DFT results

With rev-vdW-DF2, we obtain for substitutional Sb on the Ta site in tantalum molybdenum selenide TaMoSe4 (space group P-6m2, hexagonal) (substitution level 1/4) a D(E) averaged from about 0.4 eV below to about 0.4 eV above E_F of 0.263 states/eV per atom.

With DFT-PBE, we obtain for substitutional Cu on the Ni site in NiB (nickel monoboride) (space group Cmcm, orthorhombic) (substitution level 1/12) a D(E) averaged from about 0.4 eV below to about 0.4 eV above E_F of 0.323 states/eV per atom.

Calculations on substitutional Nb on the Zr site in cubic Laves phase ZrZn2 (substitution level 1/8) with DFT-r2SCAN yield a D(E) averaged from about 0.4 eV below to about 0.4 eV above E_F of 0.915 states/eV per atom.

With DFT-PBE, we obtain for substitutional As on the Ge site (site 4 of 5) in ordered Sn0.375Ge0.625 (space group Pmc21, orthorhombic) (dopant: As, 10%) a D(E) averaged from about 0.4 eV below to about 0.4 eV above E_F of 0.186 states/eV per atom.

Calculations on a neutral Au interstitial in intermetallic PtAu (space group R-3m, rhombohedral) (32-atom supercell) with DFT-PBEsol (remark: doubtful) yield a D(E) averaged from about 0.4 eV below to about 0.4 eV above E_F of 0.661 states/eV per atom.

With DFT-PBEsol, we obtain for intermetallic Ca3Ga8 (space group C2/m, monoclinic) a D(E) averaged from about 0.4 eV below to about 0.4 eV above E_F of 0.334 states/eV per atom.

Calculations on a neutral S-on-W antisite (site 1 of 3) in TaW3S7Se (space group P3m1) (36-atom cell) with rev-vdW-DF2 yield a D(E) averaged from about 0.4 eV below to about 0.4 eV above E_F of 0.266 states/eV per atom.

Calculations on a neutral Ni vacancy in Co3NiSi4 (space group R3) (32-atom cell) with DFT-r2SCAN yield a D(E) averaged from about 0.4 eV below to about 0.4 eV above E_F of 0.333 states/eV per atom.

Calculations on a neutral Se vacancy defect (next to 1 Ga) in a sheet of indium gallium selenide In2GaSe4 (28-atom supercell) with DFT-PBEsol yield a D(E) averaged from about 0.4 eV below to about 0.4 eV above E_F of 0.210 states/eV per atom.

Calculations on substitutional Hf on the Lu site in LuN (lutetium nitride) (space group I4/mmm, tetragonal) (6.25% Hf-doped, under -0.8% (001) epitaxial strain) with DFT-PBEsol yield a D(E) averaged from about 0.4 eV below to about 0.4 eV above E_F of 0.063 states/eV per atom.

With DFT-PBE, we obtain for the platinum lithium silver hydride PtLiAgH2 (space group C2/c, monoclinic) a D(E) averaged from about 0.4 eV below to about 0.4 eV above E_F of 0.102 states/eV per atom.

Calculations on substitutional Ga on the Si site in Si4GeC3 (space group P-43m, cubic) (dopant: Ga, 25%) with DFT (LDA) yield a D(E) averaged from about 0.4 eV below to about 0.4 eV above E_F of 0.230 states/eV per atom.

Calculations on intermetallic MoW2Re (space group Ama2, orthorhombic) with rSCAN yield a D(E) averaged from about 0.4 eV below to about 0.4 eV above E_F of 0.697 states/eV per atom.

Calculations on Hg substituting for Al (next to 6 Al and 6 W) in HfW3Al2C2 (space group P3m1) (1 in 8) with DFT-PBE yield a D(E) averaged from about 0.4 eV below to about 0.4 eV above E_F of 0.429 states/eV per atom.

With RPBE, we obtain for substitutional Li on the Ag site in silver selenide AgSe (space group F-43m, cubic) (substitution level 1/16) a D(E) averaged from about 0.4 eV below to about 0.4 eV above E_F of 0.859 states/eV per atom.

Calculations on In (indium) (space group I4/mmm, tetragonal) with DFT-PBE yield a D(E) averaged from about 0.4 eV below to about 0.4 eV above E_F of 0.478 states/eV per atom.

With GFN1-xTB (tight binding), we obtain for substitutional Sb on the Se site in ZrSSe (space group P-6m2, hexagonal) (substitution level 1/8) (remark: doubtful: it relaxed to a cell whose proportions differ from the given one's by over 8%) a D(E) averaged from about 0.4 eV below to about 0.4 eV above E_F of 0.613 states/eV per atom.

Calculations on a neutral Mg vacancy (next to 6 Mg and 6 Sn) in Mg2Sn (space group P-62m) (36-atom cell) with DFT (LDA) yield a D(E) averaged from about 0.4 eV below to about 0.4 eV above E_F of 0.440 states/eV per atom.

With r2SCAN+SOC, we obtain for a neutral Pt vacancy (next to 12 Pt) in OsPt4 (space group R-3m) (35-atom cell) a D(E) averaged from about 0.4 eV below to about 0.4 eV above E_F of 1.066 states/eV per atom.

Calculations on a neutral Hf interstitial in HfTiSi2 (space group P21/m) (32-atom cell) with DFT-PBE yield a D(E) averaged from about 0.4 eV below to about 0.4 eV above E_F of 0.389 states/eV per atom.

With DFT-PBEsol, we obtain for the cobalt nickel silicide Co3Ni2Si10 (space group C2/m, monoclinic) a D(E) averaged from about 0.4 eV below to about 0.4 eV above E_F of 0.228 states/eV per atom.

With DFT (LDA), we obtain for In2AlAsSb2 (space group F222, orthorhombic) a D(E) averaged from about 0.4 eV below to about 0.4 eV above E_F of 0.395 states/eV per atom.

Calculations on SrInAl2As (space group P3m1) with LAK yield a D(E) averaged from about 0.4 eV below to about 0.4 eV above E_F of 0.333 states/eV per atom.

Calculations on a neutral Co interstitial in CoNiSi4 (space group R-3m) (24-atom cell) with DFT-PBE yield a D(E) averaged from about 0.4 eV below to about 0.4 eV above E_F of 0.214 states/eV per atom.

With rev-vdW-DF2, we obtain for substitutional Sn on the Mo site in ordered W0.5Mo0.5N (space group P63/mmc, hexagonal) (dopant: Sn, 12.5%) a D(E) averaged from about 0.4 eV below to about 0.4 eV above E_F of 0.424 states/eV per atom.

With DFT-PBEsol, we obtain for the platinum nickel silicide PtNiSi2 (space group P4mm, tetragonal) a D(E) averaged from about 0.4 eV below to about 0.4 eV above E_F of 0.283 states/eV per atom.

Calculations on intermetallic Co3Au (space group Pm-3m, cubic) with DFT-PBEsol yield a D(E) averaged from about 0.4 eV below to about 0.4 eV above E_F of 1.115 states/eV per atom, a spin polarisation near the Fermi level of -74.50 %, a Hill shear modulus of 107.1 GPa, an E_Hill of 275.4 GPa, a maximum zone-centre phonon frequency ω_max of the modelled cell of 238.3 cm^-1 and a highest spin moment of any atom of 1.683 μB.

With DFT-PBEsol, we obtain for LiFeP (space group P4/nmm) a D(E) averaged from about 0.4 eV below to about 0.4 eV above E_F of 0.492 states/eV per atom.

With DFT-r2SCAN, we obtain for a neutral In-on-Y antisite in YIn3N4 (space group Pm-3m) (32-atom cell) a D(E) averaged from about 0.4 eV below to about 0.4 eV above E_F of 0.015 states/eV per atom.

Calculations on substitutional Bi on the Te site in ordered HfSSe0.5Te0.5 (space group P3m1, trigonal) (substitution level 1/4) with rVV10 (remark: doubtful) yield a D(E) averaged from about 0.4 eV below to about 0.4 eV above E_F of 0.269 states/eV per atom.

Calculations on substitutional Pb on the Ti site (site 2 of 2) in Ti2HfCN2 (space group Imm2, orthorhombic) (substitution level 1/10) with DFT-PBE yield a D(E) averaged from about 0.4 eV below to about 0.4 eV above E_F of 0.346 states/eV per atom.

Calculations on intermetallic Ru2Pt (space group R32, rhombohedral) with MS2 yield a D(E) averaged from about 0.4 eV below to about 0.4 eV above E_F of 1.118 states/eV per atom.